Crystal & Symmetry & Case & Method & Remark & Result & experiment \\
\hline
monoclinic W$_{3}$S$_{4}$Te$_{2}$ & No. 8 & - & r2SCAN+D3(BJ) & - & lattice constant a 13.32 Å; lattice constant b 3.288 Å; lattice constant c 10.11 Å; density 8.422 g/cm³; mean distance to the nearest neighbour 2.472 Å; β of the conventional cell 123.6 ° & - \\
rhombohedral Ru$_{2}$Co$_{5}$ & No. 166 & - & r²SCAN & - & lattice constant a 2.584 Å; lattice constant c 43.23 Å; density 9.899 g/cm³; mean distance to the nearest neighbour 2.511 Å; shortest distance between two atoms 2.481 Å & - \\
2H-cuprous aluminate & No. 194 & Rh incorporated on the Cu sublattice, 5.56% Rh substitution & r²SCAN & - & lattice constant a 2.843 Å; lattice constant c 11.34 Å; mean distance from the doped site to its 2 nearest neighbours 2.005 Å; change in volume per atom 0.239 % & - \\
CuAu-type NbIr & - & Bi incorporated on the Ir sublattice, 1/16 substitution & r²SCAN & - & lattice constant a 2.861 Å; lattice constant c 3.937 Å; mean distance from the doped site to its 12 nearest neighbours 2.941 Å; change in volume per atom 1.736 % & - \\
M-type gadolinium tantalate & No. 15 & Cr incorporated on the Ta sublattice, 1/4 substitution & GGA-PBEsol & - & lattice constant a 7.014 Å; lattice constant b 11.06 Å; lattice constant c 5.022 Å; mean distance from the doped site to its 4 nearest neighbours 1.735 Å; change in volume per atom -0.864 % & - \\
RuCo6 & R-3m & Ni substituting for Ru, 25% Ni & GGA-PBEsol & - & lattice constant a 2.487 Å; lattice constant c 42.34 Å; mean distance from the doped site to its 12 nearest neighbours 2.513 Å; change in volume per atom -1.242 % & - \\
monoclinic Pd$_{7}$ZnSb$_{2}$As$_{2}$ & No. 12 & Ga incorporated on the Zn sublattice, 1/4 substitution & GGA-PBEsol & - & lattice constant a 5.438 Å; lattice constant b 5.436 Å; lattice constant c 15.17 Å; mean distance from the doped site to its 12 nearest neighbours 2.738 Å; change in volume per atom 0.045 % & - \\
Ba3LaAu4 & P4/mmm & Pt substituting for Au (8-fold site), 1 in 16 & r²SCAN & - & lattice constant a 3.921 Å; lattice constant c 15.73 Å; mean distance from the doped site to its 8 nearest neighbours 3.357 Å; change in volume per atom -0.660 % & - \\
tetragonal MgHf$_{2}$Ir$_{3}$ & No. 123 & - & r²SCAN & - & lattice constant a 3.149 Å; lattice constant c 10.08 Å; density 15.92 g/cm³; mean distance to the nearest neighbour 2.761 Å; shortest distance between two atoms 2.732 Å & - \\
La5CSe4 & I4 & Te substituting for Se, 1 in 12 & r²SCAN & - & lattice constant a 9.524 Å; lattice constant c 6.085 Å; mean distance from the doped site to its 6 nearest neighbours 3.182 Å; change in volume per atom 1.424 % & - \\
tetragonal In$_{4}$AlAs$_{4}$Sb & No. 119 & Cd incorporated on the Al sublattice, 1/5 substitution & r²SCAN & - & lattice constant a 4.323 Å; lattice constant c 30.70 Å; mean distance from the doped site to its 4 nearest neighbours 2.671 Å; change in volume per atom 0.750 % & - \\
perovskite yttrium scandate & - & Sb incorporated on the Sc sublattice, 1/8 substitution & HSE & - & lattice constant a 5.726 Å; lattice constant b 8.017 Å; lattice constant c 5.437 Å; mean distance from the doped site to its 6 nearest neighbours 2.241 Å; change in volume per atom 2.326 % & - \\
cubic ScMoCr$_{4}$ & No. 216 & - & r²SCAN & - & lattice constant a 6.889 Å & - \\
TiCu6GeSe8 & I-4m2 & - & GGA-PBEsol & - & lattice constant a 7.776 Å; lattice constant c 11.00 Å & - \\
orthorhombic TiPtSi$_{2}$ & No. 31 & Ga incorporated on the Si sublattice (next to 4 Pt, 3 Si and 3 Ti), 1/16 substitution & r²SCAN & - & lattice constant a 3.979 Å; lattice constant b 5.673 Å; lattice constant c 5.110 Å; mean distance from the doped site to its 10 nearest neighbours 2.663 Å; change in volume per atom 0.405 % & - \\
trigonal Sc$_{5}$AlN$_{6}$ & No. 164 & Cd incorporated on the Sc sublattice (site 3 of 3), 1/20 substitution & r²SCAN & - & lattice constant a 3.142 Å; lattice constant c 15.35 Å; mean distance from the doped site to its 6 nearest neighbours 2.346 Å; change in volume per atom 0.731 % & - \\
cubic Laves phase TiCr$_{2}$ & - & Mn incorporated on the Ti sublattice, 1/8 substitution & r²SCAN & - & lattice constant a 6.806 Å; mean distance from the doped site to its 16 nearest neighbours 2.849 Å; change in volume per atom -0.774 % & - \\
HgZn3Se2Te2 & P3m1 & Sb substituting for Se (next to 4 Zn), 1 in 8 & r²SCAN & - & lattice constant a 4.228 Å; lattice constant c 14.21 Å; mean distance from the doped site to its 4 nearest neighbours 2.559 Å; change in volume per atom 1.002 % & - \\
Ni3Sn-type Ti$_{3}$In & - & Si incorporated on the In sublattice, 1/6 substitution & r²SCAN & - & lattice constant a 5.848 Å; lattice constant c 4.736 Å; mean distance from the doped site to its 12 nearest neighbours 2.833 Å; change in volume per atom -2.475 % & - \\
YPdTl & P31m & Au substituting for Tl, 1 in 9 & r²SCAN & - & lattice constant a 7.770 Å; lattice constant c 3.761 Å; mean distance from the doped site to its 4 nearest neighbours 2.869 Å; change in volume per atom -0.825 % & - \\
TiCu4 & I4/m & - & r²SCAN & - & lattice constant a 5.815 Å; lattice constant c 3.643 Å & a = 5.84, c = 3.62 Å (α, D1a, MoNi4 type) \\
rhombohedral K$_{2}$SrSnBr$_{6}$ & No. 146 & - & r²SCAN & - & lattice constant a 8.034 Å; lattice constant c 20.37 Å & - \\
monoclinic Ti$_{5}$Nb$_{3}$CN$_{7}$ & No. 8 & Bi incorporated on the Ti sublattice (site 3 of 4), 1/10 substitution & r²SCAN & - & lattice constant a 6.184 Å; lattice constant b 8.740 Å; lattice constant c 6.206 Å; mean distance from the doped site to its 6 nearest neighbours 2.326 Å; change in volume per atom 4.258 % & - \\
triclinic Ga$_{7}$P$_{2}$As$_{3}$Sb$_{2}$ & No. 1 & - & r²SCAN & - & lattice constant a 4.058 Å; lattice constant b 5.728 Å; lattice constant c 14.64 Å & - \\
orthorhombic Ta$_{2}$TiMo$_{5}$ & No. 69 & - & r²SCAN & doubtful: the k-mesh, or the interpolation on it, may be too coarse & lattice constant a 6.374 Å; lattice constant b 6.375 Å; lattice constant c 12.70 Å & - \\
InGaSe2 & P-6m2 & Br substituting for Se (site 2 of 4), 1 in 24 & r2SCAN+D3(BJ) & - & lattice constant a 3.908 Å; mean distance from the doped site to its 3 nearest neighbours 2.696 Å; change in volume per atom 0.908 % & - \\
tetragonal Nb$_{2}$IrRh & No. 123 & Hf incorporated on the Nb sublattice, 1/16 substitution & r²SCAN & - & lattice constant a 4.059 Å; lattice constant c 3.842 Å; mean distance from the doped site to its 12 nearest neighbours 2.859 Å; change in volume per atom 0.586 % & - \\
Hf2SnGeO8 & P2/m & - & r²SCAN & - & lattice constant a 4.714 Å; lattice constant b 3.135 Å; lattice constant c 9.465 Å & - \\
tetragonal LaZrGe & No. 139 & - & r²SCAN & - & lattice constant a 4.289 Å; lattice constant c 16.62 Å & - \\
rhombohedral Cd$_{5}$HgSSe$_{5}$ & No. 146 & - & r²SCAN & - & lattice constant a 7.470 Å; lattice constant c 21.12 Å & - \\
tetragonal BeCu$_{2}$SiTe$_{4}$ & No. 121 & Bi incorporated on the Te sublattice, 1/16 substitution & r²SCAN & - & lattice constant a 5.801 Å; lattice constant c 11.99 Å; mean distance from the doped site to its 4 nearest neighbours 2.601 Å; change in volume per atom 0.397 % & - \\
orthorhombic Ca$_{3}$Mn$_{2}$O$_{7}$ & No. 36 & F incorporated on the O sublattice (site 3 of 4), 1/28 substitution & r²SCAN & not the ground state & lattice constant a 19.21 Å; lattice constant b 5.284 Å; lattice constant c 5.288 Å; mean distance from the doped site to its 2 nearest neighbours 1.999 Å; change in volume per atom 1.097 % & - \\